single Pt atom adsorbed on Ag(111) at a biaxial strain of −3% / r2SCAN+rVV10 / distance to the nearest Ag atom (at the easiest hop's saddle): 2.59 Å / height above the clean surface's outermost atom (at the easiest hop's saddle): 1.97 Å / Bader charge (at the easiest hop's saddle): -0.42 e / magnitude of its Hirshfeld spin moment (at the easiest hop's saddle): 0.00 μB